{"formula": "InAl₅N₅As", "sg": "Cm", "xc": "MACE-MPA-0 (machine-learned potential)", "ΔEf [eV per atom]": -0.90}
{"formula": "Mg₅Sb", "sg": "Cmmm", "xc": "r2SCAN meta-GGA", "ΔEf [eV per atom]": -0.11}
{"formula": "InHgCuTe₃", "sg": "Cm", "xc": "r2SCAN meta-GGA", "ΔEf [eV per atom]": -0.31}
{"formula": "CuZnAs", "sg": "P63mc", "xc": "r2SCAN meta-GGA", "ΔEf [eV per atom]": -0.11}